DFT results

Calculations on NiAuFe (I4mm) with SCAN+rVV10 yield a magnetic moment of 1.26 μB per atom.
Calculations on Mg4RbP2As (P4/mmm) (+3.6% [100] uniaxial strain) with PBEsol yield a volume of 25.2 Å³ per atom.
With HSE06, we obtain for Mo2BC (Amm2) a bulk modulus of 354 GPa.
Calculations on Be3Mg3Se4Te2 (P3m1) with PBEsol yield a volume of 23.2 Å³ per atom.
Calculations on ZnSr2Ba (I4/mmm) with PBEsol yield a density of states within about 0.2 eV of the Fermi level of 0.944 states/eV per atom.
Calculations on MgLu2GeO6 (R3) (-1.2% biaxial strain in the (0001) plane) with PBEsol (remark: without LO-TO splitting) yield a highest zone-center phonon of 676 cm⁻¹.
With WC, we obtain for Y3InO (Pm-3m) a Poisson's ratio (Hill average) of 0.258, a longitudinal speed of sound in a polycrystal of 5.019 km/s, a transverse speed of sound in a polycrystal of 2.866 km/s and an elastic Debye temperature of 342.5 K.
With PBEsol+D3(BJ), we obtain for SnGa4O8 (C2/m) (remark: doubtful: it includes the strain energy of another functional's geometry) a formation energy of -1.96 eV per atom.
Calculations on Sr3S2Te (P-3m1) with PET-OMAD-S+D3(BJ) (machine-learned potential) yield a formation energy of -2.15 eV per atom.
With LDA, we obtain for NiPt2Sc (P4/mmm) a magnetic moment of 0.05 μB per atom.
Calculations on CaRbCsBr4 (I4mm) with HSE06+BSE yield a binding energy of the lowest direct exciton of 0.850 eV, an energy of the lowest bright exciton of 4.679 eV and a refractive index at 589 nm with excitons of 1.850.
Calculations on Pt2MnMg (Pmmm) (+2.25% [110] uniaxial strain) with OFR2 yield a magnetic moment of 0.00 μB per atom.